DFT results

1. NbTi (Pm-3m, No. 221): r2SCAN (remark: doubtful: it includes the strain energy of another functional's geometry) mixing energy relative to Nb and Ti in the Im-3m structure 34.02 meV/atom